Simulation summary

| formula | symmetry | system | theory | remark | result |
|---|---|---|---|---|---|
| CoNiGeSi | Pmc2₁, orthorhombic | - | PBE | - | lattice constant a 3.264 Å; lattice constant b 5.907 Å; lattice constant c 5.286 Å; density 7.115 g/cm³; mean distance to the nearest neighbour 2.308 Å; shortest distance between two atoms 2.293 Å |
| Ga4Al2Sb3As3 | Cm | (010) surface, 6.3 Å film | PBE | doubtful: it includes the strain energy of another functional's geometry | surface energy 0.57 J/m² |